Simulation summary

1. glassy C0.58Si0.42 (density 2.582 g/cm³): r2SCAN+rVV10 (remark: a learned potential made the glass) pressure P -8.3 GPa
2. amorphous Si46B33H21 at 2.183 g/cm³: r2SCAN+rVV10 (remark: a learned potential made the glass) pressure P 2.4 GPa
3. glassy Si–N–H (57 at.% Si, 17 at.% N and 26 at.% H, density 2.243 g/cm³): r2SCAN+rVV10 (remark: a learned potential made the glass) pressure P 2.2 GPa
4. glassy C–H (76 at.% C and 24 at.% H, density 2.646 g/cm³): r2SCAN+rVV10 (remark: a learned potential made the glass; the glass is under strong stress) pressure P 19.4 GPa